Computed values

Compound, Space group, System, Method, Remark, Be–As stretching force constant for the 4 nearest As neighbors [eV/Å²]
zinc-blende InAs, F-43m, "Be on In's site, charge -1", GGA-PBEsol, the host's gap nearly or wholly closes in this functional, 3.1